Calculations on quartz (SiO₂) in P3₂21 (temperature: 600) with r²SCAN yield a largest eigenvalue of κ_lat (r2SCAN, phonon BTE, T = 600 K) of 3.95 W/(m·K), a r2SCAN-BTE orientationally averaged lattice thermal conductivity at 600 K in the isotopically pure limit of 3.02 W/(m·K), a fractional four-phonon contribution to the inverse lifetime of heat-carrying phonons at 600 K from Boltzmann transport theory at the r2SCAN level of 39.0 %, a phonon mean free path at 50% cumulative lattice thermal conductivity at 600 K (BTE, r2SCAN) of 2.0 nm, a r2SCAN-BTE κl ∥ a at 600 K of 2.55 W/(m·K) and a lattice thermal conductivity along the b axis at 600 K (BTE, r2SCAN) of 2.55 W/(m·K).